Cd₇S₅Se₂ in I-4m2 by GGA-PBEsol -> formation energy -0.60 eV/atom
AuLaCaSi₃ in Amm2 by LDA -> formation energy -0.72 eV/atom
CrTi₂Si₆ in C222 by GGA-PBE -> formation energy -0.44 eV/atom
ordered InSe₀.₇₅S₀.₂₅ in P3m1, 0% unlike-species pairs, P3m1 ordering by LAK (remark: doubtful: it includes the strain energy of another functional's geometry) -> formation energy -0.73 eV/atom
SnIn in P6₃/mmc by rev-vdW-DF2 -> formation energy 0.09 eV/atom
ZnCo₆GeC₂ in P4/mmm by MACE-MPA-0 (machine-learned potential) -> formation energy -0.04 eV/atom
CrS₂ in I-42d by rev-vdW-DF2 -> formation energy -0.45 eV/atom
B₄N₃P in Amm2 by vdW-DF2 -> formation energy -0.69 eV/atom